DFT results

barium platinum boride Ba2PtB10 [Pbam, orthorhombic], temperature: 300, bands: hse06 by Boltzmann transport with scattering in proportion to the density of states (r2SCAN's bands fitted to HSE06's, with spin-orbit coupling) -> Seebeck coefficient without doping at 300 K, with scattering in proportion to the density of states -234 μV/K